Calculated properties

Fe$_5$Cs$_4$Ge$_4$Si$_3$O$_{24}$ in P$\bar{1}$
functional: r2SCAN+U
remark: the magnetic order is undecided
net magnetic moment: 0.00 μB per atom

TcW$_7$AgSr$_{23}$O$_{48}$ in P$\bar{1}$
functional: r2SCANh
net magnetic moment: 0.00 μB per atom

Al$_7$Fe$_4$CsO$_{17}$ in P6$_3$/mmc
functional: r2SCAN+U
net magnetic moment: 0.00 μB per atom

Mo$_2$Ta$_7$CsN$_{10}$ in P$\bar{6}$m2
functional: r2SCAN+rVV10
net magnetic moment: 0.00 μB per atom

BaAl2O4 in P-31m
functional: r2SCANh
net magnetic moment: 0.00 μB per atom

MoVZn$_2$RbO$_8$ in P2$_1$/c
functional: r2SCAN meta-GGA
net magnetic moment: 0.00 μB per atom

LaLuB2O6 in P-1
functional: r2SCAN meta-GGA
net magnetic moment: 0.00 μB per atom

V$_{12}$Ag$_{12}$BrF$_{71}$ in Pm
functional: r2SCAN meta-GGA
net magnetic moment: 0.00 μB per atom

Al$_2$USi in P4/mmm
functional: r2SCAN meta-GGA
net magnetic moment: 0.00 μB per atom

OsW$_8$Si$_{18}$ in I4/mmm
functional: r2SCAN meta-GGA
net magnetic moment: 0.00 μB per atom

PbSn$_3$P$_4$O$_{16}$ in P2$_1$
functional: GGA-PBEsol
net magnetic moment: 0.00 μB per atom

SrSiC3 in P6/mmm
functional: r2SCAN meta-GGA
net magnetic moment: 0.00 μB per atom

Ti$_3$HfTl$_8$O$_{20}$ in Pm
functional: HSE06 hybrid DFT
net magnetic moment: 0.00 μB per atom

Li3Cu in Fm-3m
functional: GGA-PBEsol
net magnetic moment: 0.00 μB per atom

Mo$_2$MgO$_6$ in P4$_2$/mnm
functional: r2SCAN+rVV10
net magnetic moment: 0.00 μB per atom

GaPdRhMn in I$\bar{4}$m2
functional: r2SCAN meta-GGA
net magnetic moment: 0.00 μB per atom

Ta$_3$KO$_8$ in Cmcm
functional: r2SCAN+rVV10
net magnetic moment: 0.00 μB per atom

AlRe$_3$HfSc in P6$_3$mc
functional: r2SCAN meta-GGA
net magnetic moment: 0.00 μB per atom

GaIn$_3$Pd$_3$Rh in P4/nmm
functional: r2SCAN meta-GGA
net magnetic moment: 0.00 μB per atom

AlGe2Se in P-3m1
functional: r2SCAN+rVV10
net magnetic moment: 0.00 μB per atom

ThLuSi$_2$ in C2/c
functional: r2SCAN meta-GGA
net magnetic moment: 0.00 μB per atom

In$_{23}$CdBeAg$_7$As$_{16}$Se$_{16}$ in P1
functional: HSEsol
net magnetic moment: 0.00 μB per atom

GaTi$_{10}$Sb$_6$ in P$\bar{3}$1m
functional: r2SCAN meta-GGA
net magnetic moment: 0.00 μB per atom

Mo$_{15}$S$_{19}$ in P6$_3$/m
functional: r2SCAN meta-GGA
remark: the magnetic order is undecided
net magnetic moment: 0.03 μB per atom